{"compound": "SrScAg2Ga2", "space_group": "P-3m1", "method": "SevenNet-l3i5 (machine-learned potential)", "second-order elastic constant C44 [GPa]": 16.57, "Poisson's ratio (Hill)": 0.322, "polycrystalline longitudinal sound velocity [km/s]": 3.701, "transverse wave speed c_T in a polycrystalline solid [km/s]": 1.896, "elastic-constant Debye temperature T_D [K]": 223.1}